DFT (r2SCAN) predicts that orthorhombic Pd8AgGe2 (Immm) has a resistivity–mean free path product along the worst axis of 16.4 ×10⁻¹⁶ Ω m².

DFT (r2SCAN) predicts that orthorhombic TaNbMnB4 (Imm2) has an optical absorption per unit volume of a small spherical particle in water between 400 and 700 nm of 14 μm²/μm³ and an optical absorption per unit volume of a small spherical particle in water between 700 and 1350 nm of 4.7 μm²/μm³.

r2SCAN+rVV10 predicts that monoclinic ordered NaAlSe1.5S0.5 (C2) has an out-of-plane (⊥ ab) electron effective mass m* of 0.25 m_e, an electron m* (∥ b) of 0.26 m_e and an electron mass parallel to the a-axis of 0.27 m_e.

r2SCAN+rVV10 gives Ag2AuSiSe4 (I-42m) a shear modulus of 12.0 GPa, an elastic modulus (E) of 33.8 GPa, a Poisson's ratio of 0.41, a calculated density of 6.43 g/cm³, a bulk modulus (K) of 61.7 GPa and a universal elastic anisotropy index of 1.1.

r2SCAN+rVV10 predicts that BaSc2Te4 (Pnma) has a ΔH_f of -1.67 eV per atom.

r2SCAN+rVV10 gives rhombohedral BaHf4S8 (R-3m) a DOS at the Fermi level (SOC included) of 0.32 per eV per atom.

DFT (r2SCAN) gives Y3Rh7Pt2 (R-3m) an optical absorption per unit volume of a small spherical particle in water between 400 and 700 nm of 13 μm²/μm³ and an optical absorption per unit volume of a small spherical particle in water between 700 and 1350 nm of 3.3 μm²/μm³.

DFT (r2SCAN) gives tetragonal Sr2Pd3Ga4Sn (P-4m2) a resistivity–mean free path product along the worst axis of 55.0 ×10⁻¹⁶ Ω m².